PBEsol on HSE06 geometries gives Na on Zn's site next to S on O's site in wurtzite ZnO (P63mc) (charge 0, spin 1/2, about C3v symmetry, nucleus: Zn with 4 O at 1.94 to 2.01 Å, 5.04 Å from the atom with the most spin, mean of 3 alike) (remark: this charge is never the stable one; not a gapped ground state in this method; the isotropic part lacks core polarization) an isotropic ⁶⁷Zn hyperfine coupling a of -3.19 MHz and an axial ⁶⁷Zn hyperfine coupling b (A∥ = a + 2b) of 0.80 MHz.